Calculated properties

According to r²SCAN, Mg₂PdPt₃Si₄ (No. 115) has a real part of the dielectric function at 633 nm of -5.3 and an ε2 at 633 nm of 16.
At the r²SCAN level, Au3SiBi (Pmn21) shows a real part of the dielectric function at 633 nm of -3.6 and an ε2 at 633 nm of 27.
At the r²SCAN level, PdPt5Ga2 (Pbam) shows a real part of the dielectric function at 633 nm of 11 and an ε2 at 633 nm of 41.
According to r2SCAN+rVV10, TlAuSnTe₂ (No. 13) has a real part of the dielectric function at 633 nm of 12 and an ε2 at 633 nm of 18.
At the r²SCAN level, Hf4Ir7Ge6 (Im-3m) shows a real part of the dielectric function at 633 nm of 20 and an ε2 at 633 nm of 16.
According to r²SCAN, ScVP (P4/nmm) has a real part of the dielectric function at 633 nm of 1.3 and an ε2 at 633 nm of 18.
At the r²SCAN level, Nb₆MoIr (No. 38) shows a real part of the dielectric function at 633 nm of -9.7 and an ε2 at 633 nm of 30.
At the r²SCAN level, Y₄AlGe₄ (No. 12) shows a real part of the dielectric function at 633 nm of 9.8 and an ε2 at 633 nm of 18.
According to r²SCAN, La2Ni4SnSb3 (P-4m2) has a real part of the dielectric function at 633 nm of 1.4 and an ε2 at 633 nm of 15.
According to r²SCAN, Y₃Ga₃Si₂ (No. 63) has a real part of the dielectric function at 633 nm of 3.8 and an ε2 at 633 nm of 20.
According to r²SCAN, La3Ge5 (Cmcm) has a real part of the dielectric function at 633 nm of 7.7 and an ε2 at 633 nm of 16.
At the r²SCAN level, HfIr₄Zn₂Ga (No. 123) shows a real part of the dielectric function at 633 nm of 8.5 and an ε2 at 633 nm of 16.
At the r²SCAN level, BaAu₈Bi₃ (No. 156) shows a real part of the dielectric function at 633 nm of -6.6 and an ε2 at 633 nm of 26.
According to r²SCAN, La₂Ni₄InAs₃ (No. 115) has a real part of the dielectric function at 633 nm of 2.4 and an ε2 at 633 nm of 16.
At the r²SCAN level, AgInGa₂ (No. 11) shows a real part of the dielectric function at 633 nm of -23 and an ε2 at 633 nm of 28.
According to r²SCAN, ScMgPd₁₄ (No. 123) has a real part of the dielectric function at 633 nm of -9.7 and an ε2 at 633 nm of 20.
According to r²SCAN, Nb₄Al (No. 69) has a real part of the dielectric function at 633 nm of -5.2 and an ε2 at 633 nm of 26.
At the r²SCAN level, Sc6Au5Sn (Immm) shows a real part of the dielectric function at 633 nm of 0.25 and an ε2 at 633 nm of 10.
At the r²SCAN level, La₄Pd₁₂Ga (No. 229) shows a real part of the dielectric function at 633 nm of 9.7 and an ε2 at 633 nm of 16.
According to r²SCAN, Pt₂Au₃Zn₄ (No. 12) has a real part of the dielectric function at 633 nm of -11 and an ε2 at 633 nm of 12.
According to r²SCAN, Heusler Ni₂ZnGe has a real part of the dielectric function at 633 nm of 2.5 and an ε2 at 633 nm of 9.1.
According to r²SCAN, Ru₂RhPt (No. 51) has a real part of the dielectric function at 633 nm of -33 and an ε2 at 633 nm of 36.
According to r²SCAN, HoPtBi (F-43m) has a real part of the dielectric function at 633 nm of 18 and an ε2 at 633 nm of 19.
At the r²SCAN level, La₂PtIn (No. 63) shows a real part of the dielectric function at 633 nm of -4.1 and an ε2 at 633 nm of 14.
At the r²SCAN level, Y2ScIr2 (C2/m) shows a real part of the dielectric function at 633 nm of 2.9 and an ε2 at 633 nm of 23.
According to r²SCAN, YRhPtSi2 (I-4m2) has a real part of the dielectric function at 633 nm of -2.7 and an ε2 at 633 nm of 16.
According to r²SCAN, Mg6RhIn2 (P-62m) has a real part of the dielectric function at 633 nm of -18 and an ε2 at 633 nm of 24.
At the r²SCAN level, La₈RhIr₃Au₄ (No. 166) shows a real part of the dielectric function at 633 nm of -7.8 and an ε2 at 633 nm of 17.
At the r²SCAN level, Al12Si (Im-3) shows a real part of the dielectric function at 633 nm of -59 and an ε2 at 633 nm of 21.
At the r²SCAN level, Y₂Rh₂Cu₁₅ (No. 166) shows a real part of the dielectric function at 633 nm of -12 and an ε2 at 633 nm of 21.
According to r²SCAN, Ta₆Mo₅Au (No. 71) has a real part of the dielectric function at 633 nm of -0.74 and an ε2 at 633 nm of 31.
According to r²SCAN, Sr₃Pd₇Ag₂ (No. 166) has a real part of the dielectric function at 633 nm of -3.8 and an ε2 at 633 nm of 22.